First-principles data

r²SCAN+SOC run on Ge2BiSbTe5 (P1), P1 order with 33% unlike pairs (remark: doubtful: it includes the strain energy of another functional's geometry) finished: energy relative to the Cm order = -4.170 meV/atom
r2SCAN meta-GGA run on ordered NbAs₀.₇₅P₀.₂₅ (P1), P1-type order, 38% pairs of dissimilar atoms finished: energy relative to the Cm order = 0.273 meV/atom
PBEsol+D3 run on ordered Al₀.₅Ga₀.₅As (Pmn2₁) finished: energy relative to the Cm order = -0.137 meV/atom